Simulation summary

Q: What does transition-state theory on optB88-vdW//r²SCAN+rVV10 (no better than guessing on published processes) give for the initial uptake of dichlorobis(cyclopentadienyl)hafnium with no inhibitor on bare Cu(111) versus amorphous Al2O3 with 7.2 OH per nm² (precursor at 10 Pa) (remark: r2SCAN+rVV10 missed its lab check on sticking probabilities; first steps on ideal surfaces, not a film's selectivity; one patch of a glass that a learned potential made; the limits are for a further step that takes 1 s or no time; the slab has a lower form; this approach missed its lab check on selectivity; uptake on Cu(111) may be too high)?
A: The lower limit of log10 of the uptake rate on Cu(111) over that on Al2O3 (150 °C) is -9.2, the lower limit of log10 of the uptake rate on Cu(111) over that on Al2O3 (250 °C) is -10.7, the lower limit of log10 of the uptake rate on Cu(111) over that on Al2O3 (350 °C) is -9.9, the upper limit of log10 of the uptake rate on Cu(111) over that on Al2O3 (150 °C) is -2.0, the upper limit of log10 of the uptake rate on Cu(111) over that on Al2O3 (250 °C) is -2.6 and the upper limit of log10 of the uptake rate on Cu(111) over that on Al2O3 (350 °C) is -3.0.